Calculated properties

At the DFT-r2SCAN level, Ga₄Al (P4/mmm, no. 123) shows a reflectance at a wavelength of 450 nm of 76 %, a reflectance at a wavelength of 550 nm of 86 %, a reflectance at a wavelength of 633 nm of 87 % and a reflectance at a wavelength of 650 nm of 87 %. According to DFT-r2SCAN, Au4Zn3 (Im-3m) has a reflectance at a wavelength of 450 nm of 79 %, a reflectance at a wavelength of 550 nm of 87 %, a reflectance at a wavelength of 633 nm of 87 % and a reflectance at a wavelength of 650 nm of 86 %.